Calculated properties

r2SCAN+rVV10 run on bare (0001) face of ruthenium, reaction [C6H17N2Si]* + RuCp2 → C5H5* + [C6H17N2Si]Ru(C5H5)* (RuCp2 = bis(cyclopentadienyl)ruthenium) at a full inhibitor layer of bis(dimethylamino)dimethylsilane (bound by SiMe2(NMe2)2 → SiC6H17N2* + ½ H2; 1.9 per nm²), surface cell area 1.57 nm² (remark: an unconfirmed saddle) finished: r‡(Ru–N) for the reacting atoms = 3.43 Å, minimum reacting Ru-C separation at the transition state among 6 = 2.17 Å, transition-state Ru···C separation, maximum of 6 reacting pairs = 2.94 Å
r2SCAN+rVV10 run on amorphous HfO2 film surface with an areal OH density of 6.7/nm², reaction [C4H12NSi]* + Ru(tmm)(CO)3 → [C4H12NSi]Ru(tmm)(CO)2* + CO (Ru(tmm)(CO)3 = tricarbonyl(trimethylenemethane)ruthenium) at a full inhibitor layer of bis(dimethylamino)dimethylsilane (bound by SiMe2(NMe2)2 + H* → SiC4H12N* + C2H7N; 1.7 per nm²), less one molecule per cell,, surface cell area 1.19 nm² (remark: an unconfirmed saddle; one patch of a glass that a learned potential made) finished: r‡(Ru–N) for the reacting atoms = 2.88 Å, r‡(Ru–C) for the reacting atoms = 2.67 Å
r2SCAN+rVV10 run on amorphous Si3N4 with 4.3 NH2 and 4.3 NH per 100 Å² of surface, reaction Ru(tmm)(CO)3 → Ru(tmm)(CO)2* + CO (Ru(tmm)(CO)3 = tricarbonyl(trimethylenemethane)ruthenium) at a full inhibitor layer of acetic acid (bound by AcOH + NH2* → C2H3O2* + NH3; 4.3 per nm²), less one molecule per cell,, surface cell area 1.16 nm² (remark: one patch of a glass that a learned potential made; the slab has a lower form) finished: r‡(Ru–N) for the reacting atoms = 2.90 Å, r‡(Ru–C) for the reacting atoms = 2.68 Å